First-principles data

| formula | symmetry | functional | remark | result |
|---|---|---|---|---|
| AgScS2 | P3m1 | PBEsol | - | elastic tensor component C13 65.04 GPa; elastic tensor component C33 126.0 GPa; elastic tensor component C44 12.62 GPa; ν_H 0.381; longitudinal wave speed c_L in a polycrystal 4.896 km s⁻¹; aggregate shear-wave velocity V_S 2.146 km s⁻¹ |
| CsNaCdTe2 | I-4m2 | PBEsol | - | elastic tensor component C13 11.04 GPa; elastic tensor component C33 26.08 GPa; elastic tensor component C44 8.89 GPa; ν_H 0.263; longitudinal wave speed c_L in a polycrystal 2.553 km s⁻¹; aggregate shear-wave velocity V_S 1.449 km s⁻¹ |
| CaTaN2 | R-3m | HSE06 | - | elastic tensor component C13 105.9 GPa; elastic tensor component C33 421.4 GPa; elastic tensor component C44 154.4 GPa; ν_H 0.200; longitudinal wave speed c_L in a polycrystal 7.079 km s⁻¹; aggregate shear-wave velocity V_S 4.335 km s⁻¹ |
| InAl2PAs2 | I-4m2 | LDA | - | elastic tensor component C13 58.35 GPa; elastic tensor component C33 105.1 GPa; elastic tensor component C44 48.68 GPa; ν_H 0.286; Vickers hardness (empirical model) 5.682 GPa; longitudinal wave speed c_L in a polycrystal 5.462 km s⁻¹ |
| CsSn2F5 | I4/mmm | WC | - | elastic tensor component C13 15.57 GPa; elastic tensor component C33 40.75 GPa; elastic tensor component C44 8.02 GPa; ν_H 0.311; longitudinal wave speed c_L in a polycrystal 3.362 km s⁻¹; aggregate shear-wave velocity V_S 1.761 km s⁻¹ |
| MoCoAl2 | P4/mmm | PBEsol | not the ground state; doubtful | elastic tensor component C13 150.2 GPa; elastic tensor component C33 243.3 GPa; elastic tensor component C44 126.9 GPa; ν_H 0.314; longitudinal wave speed c_L in a polycrystal 6.661 km s⁻¹; aggregate shear-wave velocity V_S 3.469 km s⁻¹ |
| ZnCd3Te3Se | R3m | PBEsol | - | elastic tensor component C13 30.17 GPa; elastic tensor component C33 75.52 GPa; elastic tensor component C44 14.02 GPa; ν_H 0.341; longitudinal wave speed c_L in a polycrystal 3.412 km s⁻¹; aggregate shear-wave velocity V_S 1.676 km s⁻¹ |
| InAuNiSn | P3m1 | PBEsol | - | elastic tensor component C13 82.68 GPa; elastic tensor component C33 195.0 GPa; elastic tensor component C44 52.34 GPa; unscreened plasma energy averaged over polarisation directions 6.947 eV; ab-plane unscreened plasma frequency 7.715 eV; Drude plasma energy ħω_p along the c axis 5.073 eV |